* ordered HfSe₁.₈Te₀.₂ (P3m1), biaxial ε∥ = -1%, (0001) plane: r2SCAN+D3(BJ) volume 25.2 A^3/atom
* monoclinic Ba₂BiO₆Ta, -3% uniaxial strain parallel to [010]: PET-OMat-S+D3(BJ) (machine-learned potential) volume 15.7 A^3/atom